Simulation summary

| crystal | space group | case | functional | remark | result |
|---|---|---|---|---|---|
| tetragonal InAuBa₂O₄ | P4/mmm, #123 | - | DD-r2SCANH | - | theoretical smallest direct gap 3.839 eV |
| monoclinic BiLaRb₂S₄ | P2/m, #10 | - | WC | - | theoretical smallest direct gap 2.127 eV |
| monoclinic Sn₂Be₂PAs₃ | C2, #5 | +3% isotropic strain within the (001) plane | r2SCAN | without LO-TO splitting | highest zone-center phonon 492 cm-1 |
| BaTiN2 | I-42d | at 10 GPa | HSE06 | - | theoretical band gap 2.77 eV |
| orthorhombic MgSr₂Sb₂ | Cmc2₁, #36 | -2.4% uniaxial strain parallel to [001] | PET-MAD-S 1.6 (machine-learned potential) | - | volume 33.7 Å³/atom |
| YRh3Al2 | P6/mmm | - | PET-OMat-S (machine-learned potential) | - | formation energy -0.89 eV/atom |
| tetragonal Ga₂AlGe | P4/mmm, #123 | - | PBEsol | without LO-TO splitting | highest zone-center phonon 214 cm-1 |
| monoclinic Hg₂Zn₃MgO₆ | Pm, #6 | - | PBEsol | doubtful | mean electronic relative permittivity 6.899; long-wavelength refractive index (mean over directions) 2.627 |
| monoclinic In₄NSbPAs | Cm, #8 | - | MACE-MPA-0 (machine-learned potential) | - | formation energy -0.04 eV/atom |
| tetragonal SnAl₄SiS₂ | I4̄, #82 | - | r2SCAN-L | - | formation energy -0.39 eV/atom |
| orthorhombic NbTi₂HfN₄ | Pmm2, #25 | - | PBEsol | - | volume 10.2 Å³/atom |
| tetragonal AlNi₂Pd | P4/mmm, #123 | -1% uniaxial strain parallel to [001] | HISS | - | volume 13.6 Å³/atom |
| Cd3Hg2S5 | R3m | -1% uniaxial strain along [0001] | PBEsol | - | volume 24.9 Å³/atom |
| monoclinic SnZnCu₂SeSTe₂ | Cm, #8 | - | PBEsol | without LO-TO splitting | highest zone-center phonon 284 cm-1 |
| tetragonal VWTa₄ | P4/mmm, #123 | - | HSE06 | - | density of states within about 0.2 eV of the Fermi level 0.925 states/eV per atom |
| hexagonal Ca₃Na₃AsSb₂ | P6̄2m, #189 | - | PET-OMat-S (machine-learned potential) | without LO-TO splitting | highest zone-center phonon 223 cm-1 |
| tetragonal Pd₄S (tetrapalladium sulfide) | P4̄2₁c, #114 | +2.4% uniaxial strain parallel to [100] | r2SCAN | - | density of states within about 0.2 eV of the Fermi level 0.512 states/eV per atom; energy relative to the unstrained cell 3.510 meV/atom; uniaxial stress, positive in tension 3.121 GPa |
| trigonal In₃P₂As | P3̄m1, #164 | - | r2SCAN | - | resistivity times mean free path, ρλ (along c) 12.07 10⁻¹⁶ Ω m² |
| InZr₂N MAX phase | - | +2% biaxial strain parallel to (112̄0), zero out-of-plane strain | PET-OMAD-S (machine-learned potential) | - | energy relative to the unstrained cell 11.77 meV/atom; mean in-plane stress, positive in tension 5.386 GPa |
| LaAuGa2Al4 | P4/mmm | - | PET-MAD-S 1.6 (machine-learned potential) | - | volume 19.3 Å³/atom |
| rhombohedral Y₂SbTe | R3m, #160 | - | PBEsol | - | formation energy -1.29 eV/atom |
| Rh2In2Sn | P-3m1 | -1.5% biaxial strain in the (0001) plane | optB86b-vdW | - | volume 18.9 Å³/atom |
| orthorhombic SnPb₂SSe₂ | Imm2, #44 | - | vdW-DF | - | formation energy -0.68 eV/atom |
| rhombohedral Sn₃Si₅ | R3m, #160 | P = 4 GPa | r2SCAN | without LO-TO splitting | highest zone-center phonon 489 cm-1 |
| rhombohedral Al₃InN₃As | R3m, #160 | -0.75% isotropic strain within the (0001) plane | MACE-MPA-0 (machine-learned potential) | - | volume 14.3 Å³/atom |
| cubic AlGa₃N₄ | P4̄3m, #215 | +0.8% isotropic strain within the (001) plane | PET-OMat-S (machine-learned potential) | - | energy relative to the unstrained cell 1.201 meV/atom; mean in-plane stress, positive in tension 2.079 GPa |
| Cu2ZnSiS2Se2 | Fmm2 | - | HSE06 | - | longest distance from Zn to its first shell of neighbours 2.464 Å |
| rhombohedral Pb₂GeSi₇ | R3m, #160 | - | r2SCAN | doubtful; metallic, and in good metals electrons carry most of the heat; the lattice part leaves out scattering by electrons, so may be too high | lattice thermal conductivity along the c axis at 300 K 11.35 W/(m K) |
| hexagonal HgKSb | P6₃/mmc, #194 | - | PBEsol | - | formation energy -0.37 eV/atom |
| tetragonal Rb₄OSe | P4/mmm, #123 | - | r2SCAN | without LO-TO splitting | highest zone-center phonon 197 cm-1 |
| B20 rhenium monosilicide | - | - | r2SCAN | - | density of states within about 0.2 eV of the Fermi level 0.611 states/eV per atom |
| Nb2WO8 | Cm | - | PBEsol | - | formation energy -2.52 eV/atom |